Relaxed structures from a DFT study of Al(C2H5)2Cl adsorbed on Al/Cu-terminated θ-CuAl2(101)

They can include metastable forms and reference structures, such as a clean host or a free molecule. Learned potentials proposed many of the starting structures, and made any amorphous part.

A slab (Al49C4ClCu24H10), relaxed in rev-vdW-DF2 with the first 30 atoms held:
88
Lattice="12.0884 0 0 -3.0221 11.6434 0 0 0 25" pbc="T T F"
Al 3.979 2.763 6
Al 10.023 2.763 6
Al 0.957 6.644 6
Al 7.001 6.644 6
Al -2.065 10.525 6
Al 3.979 10.525 6
Cu 0 1.254 6.348
Cu 6.044 1.254 6.348
Cu 3.022 5.135 6.348
Cu 9.066 5.135 6.348
Cu 0 9.016 6.348
Cu 6.044 9.016 6.348
Al 0.957 3.626 6.696
Al 7.001 3.626 6.696
Al 3.979 7.507 6.696
Al 10.023 7.507 6.696
Al 0.957 11.388 6.696
Al 7.001 11.388 6.696
Al 2.065 1.235 7.896
Al 8.11 1.235 7.896
Al -0.957 5.116 7.896
Al 5.088 5.116 7.896
Al 2.065 8.997 7.896
Al 8.11 8.997 7.896
Cu 3.022 3.607 8.244
Cu 9.066 3.607 8.244
Cu 0 7.488 8.244
Cu 6.044 7.488 8.244
Cu 3.022 11.369 8.244
Cu 9.066 11.369 8.244
Al 5.061 2.073 8.578
Al 11.113 2.08 8.591
Al 2.046 5.954 8.595
Al 8.074 5.959 8.594
Al -0.978 9.844 8.591
Al 5.079 9.86 8.58
Al 7.021 3.544 9.709
Al 3.962 7.496 9.705
Al 0.968 11.333 9.748
Al 0.967 3.558 9.766
Al 10.025 7.441 9.751
Al 7.021 11.33 9.76
Cu 3.004 2.031 10.15
Cu 9.056 2.031 10.148
Cu -0.025 5.92 10.145
Cu 3.001 9.817 10.126
Cu 9.052 9.799 10.145
Cu 6.01 5.938 10.192
Al 0.961 0.485 10.508
Al 7.014 0.482 10.508
Al 3.98 4.35 10.522
Al 10.043 4.353 10.506
Al 0.96 8.264 10.485
Al 7.005 8.259 10.51
Al 2.01 5.896 11.621
Al 8.087 5.864 11.617
Al 5.03 9.745 11.641
Al 5.042 1.955 11.65
Al 11.085 1.987 11.661
Al -1.014 9.748 11.657
Cu 6.098 4.233 11.943
Cu 3.039 0.407 12.038
Cu 9.092 0.404 12.032
Cu 0.03 4.304 12.038
Cu 3.026 8.227 12.011
Cu 9.087 8.176 12.029
Al -1.363 6.386 12.347
Al 4.677 6.466 12.255
Al 1.643 10.25 12.341
Al 7.703 10.258 12.348
Al 1.653 2.495 12.351
Al 7.723 2.481 12.352
H 3.644 11.361 14.26
Cl 5.098 6.331 14.484
Al 3.394 8.148 14.468
H 0.209 8.333 14.464
H 1.678 6.279 14.889
H 5.444 9.661 14.872
C 4.435 9.608 15.32
C 3.775 10.992 15.295
C 1.881 7.247 15.383
C 0.594 8.077 15.468
H 7.397 0.111 15.82
H 2.776 10.985 15.761
H -0.217 7.545 15.993
H 0.751 9.031 15.998
H 2.237 6.995 16.4
H 4.593 9.285 16.367

A slab (Al49C4ClCu24H10), relaxed in rev-vdW-DF2 with the first 30 atoms held:
88
Lattice="12.0884 0 0 -3.0221 11.6434 0 0 0 25" pbc="T T F"
Al 3.979 2.763 6
Al 10.023 2.763 6
Al 0.957 6.644 6
Al 7.001 6.644 6
Al -2.065 10.525 6
Al 3.979 10.525 6
Cu 0 1.254 6.348
Cu 6.044 1.254 6.348
Cu 3.022 5.135 6.348
Cu 9.066 5.135 6.348
Cu 0 9.016 6.348
Cu 6.044 9.016 6.348
Al 0.957 3.626 6.696
Al 7.001 3.626 6.696
Al 3.979 7.507 6.696
Al 10.023 7.507 6.696
Al 0.957 11.388 6.696
Al 7.001 11.388 6.696
Al 2.065 1.235 7.896
Al 8.11 1.235 7.896
Al -0.957 5.116 7.896
Al 5.088 5.116 7.896
Al 2.065 8.997 7.896
Al 8.11 8.997 7.896
Cu 3.022 3.607 8.244
Cu 9.066 3.607 8.244
Cu 0 7.488 8.244
Cu 6.044 7.488 8.244
Cu 3.022 11.369 8.244
Cu 9.066 11.369 8.244
Al 5.061 2.073 8.578
Al 11.113 2.08 8.591
Al 2.046 5.954 8.595
Al 8.074 5.959 8.594
Al -0.978 9.844 8.591
Al 5.08 9.86 8.58
Al 7.021 3.544 9.71
Al 3.962 7.496 9.705
Al 0.968 11.333 9.748
Al 0.967 3.558 9.766
Al 10.025 7.441 9.751
Al 7.021 11.33 9.76
Cu 3.004 2.031 10.15
Cu 9.055 2.032 10.148
Cu -0.025 5.92 10.145
Cu 3.001 9.818 10.125
Cu 9.052 9.799 10.145
Cu 6.01 5.939 10.192
Al 0.961 0.485 10.508
Al 7.013 0.482 10.508
Al 3.979 4.35 10.522
Al 10.042 4.353 10.506
Al 0.959 8.265 10.485
Al 7.005 8.26 10.51
Al 2.01 5.897 11.621
Al 8.087 5.864 11.618
Al 5.03 9.745 11.641
Al 5.042 1.956 11.65
Al 11.085 1.987 11.661
Al -1.014 9.748 11.657
Cu 6.097 4.234 11.944
Cu 3.039 0.408 12.038
Cu 9.092 0.404 12.032
Cu 0.03 4.305 12.038
Cu 3.026 8.228 12.01
Cu 9.087 8.176 12.029
Al -1.363 6.387 12.347
Al 4.675 6.465 12.257
Al 1.644 10.251 12.339
Al 7.702 10.259 12.348
Al 1.653 2.496 12.351
Al 7.722 2.482 12.352
H 3.651 11.368 14.253
Cl 5.09 6.335 14.488
Al 3.392 8.157 14.467
H 0.211 8.385 14.481
H 1.653 6.306 14.884
H 5.447 9.665 14.87
C 4.437 9.615 15.316
C 3.781 11.001 15.289
C 1.873 7.268 15.383
C 0.598 8.116 15.48
H 7.404 0.12 15.812
H 2.782 10.998 15.755
H -0.219 7.592 16.005
H 0.771 9.063 16.017
H 2.23 7.004 16.396
H 4.594 9.294 16.364

A slab (Al49C4ClCu24H10), relaxed in rev-vdW-DF2 with the first 30 atoms held:
88
Lattice="12.0884 0 0 -3.0221 11.6434 0 0 0 25" pbc="T T F"
Al 3.979 2.763 6
Al 10.023 2.763 6
Al 0.957 6.644 6
Al 7.001 6.644 6
Al -2.065 10.525 6
Al 3.979 10.525 6
Cu 0 1.254 6.348
Cu 6.044 1.254 6.348
Cu 3.022 5.135 6.348
Cu 9.066 5.135 6.348
Cu 0 9.016 6.348
Cu 6.044 9.016 6.348
Al 0.957 3.626 6.696
Al 7.001 3.626 6.696
Al 3.979 7.507 6.696
Al 10.023 7.507 6.696
Al 0.957 11.388 6.696
Al 7.001 11.388 6.696
Al 2.065 1.235 7.896
Al 8.11 1.235 7.896
Al -0.957 5.116 7.896
Al 5.088 5.116 7.896
Al 2.065 8.997 7.896
Al 8.11 8.997 7.896
Cu 3.022 3.607 8.244
Cu 9.066 3.607 8.244
Cu 0 7.488 8.244
Cu 6.044 7.488 8.244
Cu 3.022 11.369 8.244
Cu 9.066 11.369 8.244
Al 5.051 2.078 8.595
Al 11.112 2.073 8.593
Al 2.058 5.98 8.579
Al 8.089 5.962 8.591
Al -0.983 9.836 8.579
Al 5.068 9.842 8.591
Al 0.941 3.614 9.702
Al 10.034 7.452 9.749
Al 0.977 11.306 9.711
Al 7.002 3.56 9.751
Al 3.999 7.449 9.761
Al 7.011 11.319 9.764
Cu 9.04 2.038 10.145
Cu -0.021 5.937 10.124
Cu 6.031 5.917 10.146
Cu 3.011 9.794 10.149
Cu 2.987 2.058 10.195
Cu 9.048 9.793 10.15
Al 0.96 0.467 10.521
Al 7.018 0.474 10.508
Al 3.983 4.379 10.51
Al 10.024 4.385 10.48
Al 0.97 8.245 10.507
Al 7.006 8.245 10.509
Al 5.066 1.985 11.62
Al 11.075 2.014 11.612
Al 2.008 5.864 11.642
Al 8.052 5.863 11.664
Al -1.002 9.718 11.65
Al 5.041 9.749 11.66
Cu 3.077 0.353 11.945
Cu 9.095 0.422 12.035
Cu 0.005 4.345 12
Cu 6.064 4.295 12.031
Cu 3.047 8.166 12.033
Cu 9.084 8.169 12.038
Al 7.712 2.515 12.349
Al 1.644 2.577 12.26
Al -1.379 6.366 12.339
Al 4.679 6.377 12.349
Al 7.696 10.257 12.35
Al 1.677 10.241 12.355
H 0.604 7.471 14.316
Cl 2.013 2.416 14.493
Al 0.321 4.265 14.456
H 10.544 2.52 14.746
H 2.39 5.751 14.887
C 10.863 3.395 15.343
H 10.013 4.103 15.297
C 1.382 5.691 15.338
C 0.721 7.075 15.342
H -0.284 7.054 15.794
H 1.312 7.823 15.896
H 1.544 5.346 16.377
C 11.136 2.979 16.796
H -0.129 2.249 16.86
H 10.255 2.514 17.267
H -0.669 3.841 17.42

A slab (Al49C4ClCu24H10), relaxed in rev-vdW-DF2 with the first 30 atoms held:
88
Lattice="12.0884 0 0 -3.0221 11.6434 0 0 0 25" pbc="T T F"
Al 3.979 2.763 6
Al 10.023 2.763 6
Al 0.957 6.644 6
Al 7.001 6.644 6
Al -2.065 10.525 6
Al 3.979 10.525 6
Cu 0 1.254 6.348
Cu 6.044 1.254 6.348
Cu 3.022 5.135 6.348
Cu 9.066 5.135 6.348
Cu 0 9.016 6.348
Cu 6.044 9.016 6.348
Al 0.957 3.626 6.696
Al 7.001 3.626 6.696
Al 3.979 7.507 6.696
Al 10.023 7.507 6.696
Al 0.957 11.388 6.696
Al 7.001 11.388 6.696
Al 2.065 1.235 7.896
Al 8.11 1.235 7.896
Al -0.957 5.116 7.896
Al 5.088 5.116 7.896
Al 2.065 8.997 7.896
Al 8.11 8.997 7.896
Cu 3.022 3.607 8.244
Cu 9.066 3.607 8.244
Cu 0 7.488 8.244
Cu 6.044 7.488 8.244
Cu 3.022 11.369 8.244
Cu 9.066 11.369 8.244
Al 5.068 2.08 8.592
Al 11.105 2.075 8.578
Al 2.03 5.959 8.594
Al 8.089 5.952 8.595
Al 5.067 9.845 8.591
Al -0.964 9.859 8.58
Al 0.977 3.543 9.712
Al 10.005 7.493 9.701
Al 7.013 11.334 9.749
Al 7.012 3.558 9.767
Al 3.981 7.441 9.751
Al 0.976 11.331 9.759
Cu 6.02 5.92 10.146
Cu 3.008 9.799 10.144
Cu 9.046 9.818 10.124
Cu 3.01 2.031 10.15
Cu 9.049 2.032 10.151
Cu -0.034 5.939 10.192
Al 0.969 0.48 10.509
Al 7.005 0.486 10.508
Al 3.999 4.352 10.507
Al 10.024 4.354 10.525
Al 0.963 8.259 10.508
Al 7.004 8.265 10.485
Al 11.085 1.955 11.65
Al 2.044 5.864 11.617
Al 8.058 5.899 11.627
Al -1.015 9.742 11.643
Al 5.04 1.986 11.663
Al 5.03 9.749 11.659
Cu 0.052 4.235 11.945
Cu 3.046 0.402 12.035
Cu 9.082 0.409 12.039
Cu 6.075 4.305 12.039
Cu 3.044 8.176 12.029
Cu 9.069 8.227 12.004
Al 4.683 6.388 12.348
Al -1.353 6.486 12.257
Al 1.661 10.261 12.345
Al 7.69 10.255 12.341
Al 1.671 2.474 12.357
Al 7.697 2.496 12.351
Cl -0.859 6.435 14.469
H 6.309 8.257 14.469
Al 9.507 8.26 14.452
H -1.52 10.627 14.515
H 7.893 6.326 14.981
H 0.477 9.184 15.172
C -1.624 9.812 15.254
C 8.051 7.326 15.423
C 6.726 8.096 15.48
H 6.846 9.094 15.934
C -0.265 9.532 15.91
H -2.333 10.202 16.013
H 5.954 7.567 16.062
H 8.428 7.145 16.448
H 0.153 10.431 16.391
H -0.334 8.749 16.681
